First-principles data

r2SCAN run on Ti7PtAl24 in P4/mmm, (212) surface finished: surface energy = 1.65 J/m²